DFT results

Q: What does r²SCAN+rVV10 with HSE06 band edges give for a tetragonal SrAu2O4(110)/hexagonal BN(0001) junction?
A: The valence offset (film less substrate) is 0.0954 eV and the conduction offset (film less substrate) is -2.29 eV.

Q: What does DFT-r2SCAN give for inverse perovskite Sc3InN?
A: The magnetic moment is 0.00 μB/atom.

Task: estimate the a dielectric-dependent hybrid+SOC result for the junction between β-Ga2O3 and β-(In0.25Ga0.75)2O3, (−201) orientation, at the in-plane lattice constant of β-In0.25Ga1.75O3 (remark: this method failed a lab check: barrier for holes).
Answer: hole barrier from the first layer into the second -0.218 eV

Task: estimate the r²SCAN+rVV10 with HSE06 band edges result for a rhombohedral Ba2BiSbO6(11-20)/cubic BAs(110) junction.
Answer: valence offset (film less substrate) -1.20 eV and conduction offset (film less substrate) -0.256 eV